Computed values

Task: estimate the HSE result for rhombohedral Li₂MgCdN₂ in R3m, No. 160 (remark: doubtful: it includes the strain energy of another functional's geometry).
Answer: energy of formation -0.29 eV/atom

Q: What does optPBE-vdW give for monoclinic SrAg₂SnS₃Se in P2₁, No. 4 (remark: doubtful: it includes the strain energy of another functional's geometry)?
A: The energy of formation is -0.81 eV/atom.

Q: What does TPSS give for monoclinic SnBiTe₃ in P2₁/m, No. 11 (remark: doubtful: it includes the strain energy of another functional's geometry)?
A: The energy of formation is -0.21 eV/atom.

Task: estimate the WC result for cubic In₂Ge in Fm3̄m, No. 225.
Answer: energy of formation 0.10 eV/atom

Q: What does GGA-PBEsol give for KBaBi in P-62m?
A: The energy of formation is -0.70 eV/atom.

Task: estimate the DFT-LDA result for trigonal PbCdSnS₃ in P3m1, No. 156 (remark: doubtful: it includes the strain energy of another functional's geometry).
Answer: energy of formation -0.56 eV/atom

Task: estimate the GGA-PBEsol result for tetragonal Mo₂RhCo in P4/mmm, No. 123.
Answer: energy of formation -0.09 eV/atom

Q: What does MS-B86bl give for cubic TaPt₇ in Fm3̄m, No. 225?
A: The energy of formation is -0.35 eV/atom.

Task: estimate the HSE result for trigonal Nb₃WAl₂C₂ in P3m1, No. 156.
Answer: energy of formation -0.52 eV/atom

Task: estimate the GGA-PBEsol result for trigonal HfTi₃Sn₂ in P3m1, No. 156.
Answer: energy of formation -0.38 eV/atom

Q: What does GGA-PBEsol give for C15 UMn₂ (remark: doubtful)?
A: The energy of formation is -0.04 eV/atom.

Task: estimate the GGA-PBEsol result for orthorhombic Sc₄SiPS₂ in Cmme, No. 67.
Answer: energy of formation -1.60 eV/atom

Q: What does r2SCAN+rVV10 give for trigonal SnPt₂SSe₅ in P3m1, No. 156 (remark: doubtful: it includes the strain energy of another functional's geometry)?
A: The energy of formation is -0.44 eV/atom.

Task: estimate the GGA-PBEsol result for TiNbSe4 in C2/m.
Answer: energy of formation -0.77 eV/atom

Task: estimate the r²SCAN result for orthorhombic Sr₂HgAsSb in Cmc2₁, No. 36.
Answer: energy of formation -1.01 eV/atom

Q: What does GGA-PBEsol give for monoclinic Mg₃HfSe₂Br₆ in P2₁/c, No. 14?
A: The energy of formation is -1.36 eV/atom.

Task: estimate the GGA-PBEsol result for rhombohedral Al₂SbBi in R3̄m, No. 166.
Answer: energy of formation 0.09 eV/atom

Task: estimate the GGA-PBEsol result for tetragonal Cu₅Ni in P4/mmm, No. 123.
Answer: energy of formation 0.01 eV/atom

Q: What does HSE give for tetragonal MgPbBi₂ in P4/mmm, No. 123 (remark: doubtful: it includes the strain energy of another functional's geometry)?
A: The energy of formation is -0.03 eV/atom.

Task: estimate the PET-OMAD-S (machine-learned potential) result for monoclinic NbHfPt₂Te₈ in C2/m, No. 12 (remark: doubtful: it includes the strain energy of another functional's geometry).
Answer: energy of formation -0.46 eV/atom

Q: What does SevenNet-l3i5 (machine-learned potential) give for rhombohedral Na₄Co₃IrTe₈ in R3̄m, No. 166?
A: The energy of formation is -0.28 eV/atom.

Q: What does DFT-LDA give for trigonal Li₃AgLu₄S₈ in P3̄m1, No. 164?
A: The energy of formation is -1.80 eV/atom.

Task: estimate the GGA-PBEsol result for chalcopyrite CuTlTe₂.
Answer: energy of formation -0.08 eV/atom
As measured, CuTlTe2 (phase not stated) has a formation enthalpy of -72.6 kJ/mol (298 K, EMF).

Task: estimate the DFT-LDA result for orthorhombic Ag₂ZnAlTe₄ in Ama2, No. 40 (remark: doubtful: it includes the strain energy of another functional's geometry).
Answer: energy of formation -0.18 eV/atom

Q: What does MS-PBEl give for trigonal Ti₅W₄ in P3̄m1, No. 164 (remark: doubtful: it includes the strain energy of another functional's geometry)?
A: The energy of formation is 0.05 eV/atom.

Q: What does SevenNet-0 (machine-learned potential) give for Mg3PtAg2 in P4/mmm?
A: The energy of formation is -0.45 eV/atom.

Q: What does r²SCAN give for Ag9Zn in P4/m?
A: The energy of formation is 0.00 eV/atom.

Q: What does optB88-vdW give for orthorhombic TiPdSi in Pnma, No. 62?
A: The energy of formation is -0.79 eV/atom.

Task: estimate the r²SCAN result for monoclinic La₂Si₂O₇ in C2/m, No. 12.
Answer: energy of formation -3.48 eV/atom

Task: estimate the SevenNet-0+D3(BJ) (machine-learned potential) result for Cs2CdSe2 in Ibam.
Answer: energy of formation -1.03 eV/atom

Q: What does vdW-DF give for tetragonal Na₂HgGeS₄ in I4̄2m, No. 121?
A: The energy of formation is -0.91 eV/atom.

Q: What does DFT-LDA give for tetragonal CaTa₂O₆ in P4/mmm, No. 123 (remark: doubtful: it includes the strain energy of another functional's geometry)?
A: The energy of formation is -3.42 eV/atom.